Computed values

Task: estimate the HSE06 result for the silicon-fluorine pair ($\mathrm{Si_{C}}$–$\mathrm{F_{i}}$) in 4H-SiC (4H host, h site of the C sublattice, 0 charge state, spin-1/2, near-Cs symmetry) (remark: this charge is never the stable one).
Answer: net unpaired spin on all carbon atoms combined 0.29 electrons, net unpaired spin on all fluorine atoms combined 0.07 electrons and net unpaired spin on all silicon atoms combined 0.64 electrons